YCuTe2 in P3m1, (11-20) facet, d_slab = 4.3 Å / PBEsol / ionization energy: 5.1 eV